DFT results

Q: What does HSE06 give for tetragonal Tm2O2Se (I4/mmm) (remark: 4f levels left out)?
A: The calculated least direct gap is 3.42 eV.

Q: What does r2SCAN+rVV10 give for Li3Al2 (P63/mmc)?
A: The calculated band gap is 0.00 eV.

Q: What does r²SCAN give for Mg4Pt3 (P4/mmm)?
A: The width of the hyperbolic range of photon energy is 0.00 eV, the chroma C* is 9, the lightness L* is 86, the redness a* is 0.00, the yellowness b* is 9 and the least plasma energy over polarisations is 3.33 eV.

Task: estimate the r2SCAN+rVV10 result for Zr3Al2C4 (R-3m).
Answer: formation energy -0.72 eV/atom

Task: estimate the r²SCAN result for orthorhombic Ca3ErGa2 (Pmc2_1).
Answer: volume 27.6 Å³/atom

Q: What does r²SCAN give for trigonal ordered Ba0.5Sr1.5Pt (P-3m1)?
A: The width of the hyperbolic range of photon energy is 0.00 eV, the chroma C* is 25, the lightness L* is 69, the redness a* is 8, the yellowness b* is 24 and the least plasma energy over polarisations is 2.22 eV.

Q: What does r2SCAN+U give for orthorhombic K2NiF5 (P2_12_12_1)?
A: The shear modulus is 23 GPa and the Young's modulus is 57 GPa.

Task: estimate the r²SCAN result for monoclinic La2C2I (C2/c).
Answer: formation energy -0.91 eV/atom

Q: What does r2SCAN+rVV10 give for Rb4PdS (I41/amd)?
A: The density-of-states mass of the electrons is 1.44 mₑ, the electron mass in the lightest direction is 0.51 mₑ, the electron mass in the heaviest direction is 0.85 mₑ, the electrons' distance to the next band at their edge is 0.80 eV, the density-of-states mass of the holes is 1.78 mₑ and the hole mass in the lightest direction is 0.99 mₑ.

Task: estimate the r2SCAN+rVV10 result for monoclinic MgBe2Cl6 (C2).
Answer: density 2.08 g/cm³ and cohesive energy 3.76 eV/atom

Task: estimate the r2SCAN+rVV10 result for monoclinic ordered Hf0.5Ti0.5Se0.5S2.5 (Pm).
Answer: net magnetic moment 0.00 μB/atom

Task: estimate the r2SCAN+rVV10 result for Cd3I5Br (Pmmn) (remark: without LO-TO splitting).
Answer: highest zone-center phonon frequency 178 cm-1

Q: What does r2SCAN+rVV10 give for rhombohedral ordered In0.5Ga0.5Se (R3m)?
A: The hole mass in the heaviest direction is 1.71 mₑ, the holes' distance to the next band at their edge is 0.95 eV, the electrons' least distance to the next band, among the states near their edge is 1.81 eV, the holes' least distance to the next band, among the states near their edge is 0.86 eV and the mean electron mass within the layers is 0.14 mₑ.

Q: What does PBEsol give for cubic ThPb3 (Pm-3m)?
A: The logarithmic mean energy of the phonons that couple is 7.0 meV, the London penetration depth without defects is 39 nm, the coherence length without defects is 259 nm and the spread of the superconducting gap over the Fermi surface is 22 %.

Q: What does r2SCAN+rVV10, for the best-conducting or the mean polarisation give for cubic Pt2ZnAl3 (Pn-3m) (remark: above a zero of ε1 at 3.52 eV that is too damped to count)?
A: The energy of the lowest plasmon for the best-conducting or the mean polarisation is 17.33 eV.

Task: estimate the r2SCAN+rVV10 result for cubic Ba4PdTe3 (Im-3m).
Answer: net magnetic moment 0.00 μB/atom

Q: What does r²SCAN give for tetragonal Mo2IrB2 (P4/mbm)?
A: The net magnetic moment is 0.00 μB/atom.

Q: What does r2SCAN+rVV10 give for rhombohedral NaYSe2 (R-3m) (remark: without LO-TO splitting)?
A: The highest zone-center phonon frequency is 224 cm-1.

Q: What does PBEsol give for cubic ThPo (Pm-3m)?
A: The logarithmic mean energy of the phonons that couple, with spin-orbit coupling is 10.7 meV and the product of λ and the phonons' mean square energy, with spin-orbit coupling is 15 meV².

Task: estimate the r²SCAN result for cubic SrGa (Pm-3m).
Answer: largest atomic moment 0.36 μB, magnetisation 0.00 T, size of the spin polarisation at Fermi level 0.0 % and lead of parallel spins over the best other order -10 meV per magnetic atom

Q: What does r²SCAN give for hexagonal Li2ReRu2Ir3 (P-6m2)?
A: The formation energy is -0.12 eV/atom.

Q: What does r2SCAN+rVV10 give for orthorhombic SeI3Br2 (Pmm2)?
A: The density is 4.17 g/cm³, the cohesive energy is 1.61 eV/atom and the states at Fermi level is 0.112 per eV per atom.

Task: estimate the r²SCAN result for AgSiF5 (I-4).
Answer: volume 13.2 Å³/atom

Q: What does r2SCAN+rVV10 give for rhombohedral ordered In0.5Al0.5Sb (R3m)?
A: The volume is 31.8 Å³/atom.